Sn3Si2C3 (space group P3m1), on the lattice of Ge3Si2C3 by PBE => density of states within about 0.2 eV of the Fermi level 0.241 states/eV per atom
Nb2MoN3 (space group P-3m1) by PBE => density of states within about 0.2 eV of the Fermi level 0.575 states/eV per atom
NbVO4 (space group Cmmm), (001)-plane biaxial strain: +1%, cell clamped out of plane by PBEsol => density of states within about 0.2 eV of the Fermi level 0.536 states/eV per atom, spin polarisation near the Fermi level 82.46 %, largest spin moment on one atom 1.500 μB, energy relative to the unstrained cell 3.085 meV/atom, mean in-plane stress, positive in tension 4.843 GPa
MoNbS4 (space group P-6m2), +1.5% strain along [11-20], no Poisson relaxation by GFN1-xTB (tight binding) => density of states within about 0.2 eV of the Fermi level 0.755 states/eV per atom, energy relative to the unstrained cell 1.631 meV/atom, uniaxial stress, positive in tension 1.870 GPa
CuO, 2D sheet by PBEsol (remark: doubtful) => density of states within about 0.2 eV of the Fermi level 0.656 states/eV per atom
Ag2Al3 (space group P-3m1), -1.5% uniaxial strain along [0001] by LDA => density of states within about 0.2 eV of the Fermi level 0.330 states/eV per atom
Ti2ZrHfN4 (space group Pmmm) by r2SCAN => density of states within about 0.2 eV of the Fermi level 0.406 states/eV per atom
Sb2AlP2As (space group P3m1) by PBE => density of states within about 0.2 eV of the Fermi level 0.081 states/eV per atom